Calculated properties

Compound	Space group	Case	Method	Result
orthorhombic HgMg3Te4	Amm2, #38	+2% uniaxial strain parallel to [001]	v2-sregTM	calculated Eg^dir 1.187 eV
B4 zinc oxide	-	-2.4% isotropic strain within the (10-10) plane	LDA	E_strained − E_unstrained 7.740 meV per atom; average in-plane stress (σxx + σyy)/2 (tensile > 0) -4.388 GPa